* Sr$_4$O$_2$I$_3$Br [Cm, no. 8]: DFT-PBEsol (remark: doubtful) conduction-band effective mass 0.53 m0
* Ga$_4$AlN$_5$ [R3m, no. 160]: DFT-PBEsol hole conductivity effective mass (directional harmonic mean) 0.451 m0, G$_{VRH}$ 107.9 GPa, Young's modulus (Voigt–Reuss–Hill average) 272.3 GPa, elastic tensor component C$_{11}$ 368.4 GPa, elastic tensor component C$_{12}$ 118.3 GPa